## BaO [P63/mmc]
r²SCAN results
mean electron effective mass: 0.64 electron masses
expt.: BaO (phase not stated): electron mass = 0.59 m_e (600 K, Hall mobility)

## RuBrCl3 [C2/m]
r2SCAN+rVV10 results
mean electron effective mass: 3.20 electron masses

## Na3CdIn3Cl8 [R-3m]
r2SCAN+rVV10 results
mean electron effective mass: 0.62 electron masses

## α-chromium phosphate
r2SCAN+U results
mean electron effective mass: 4.60 electron masses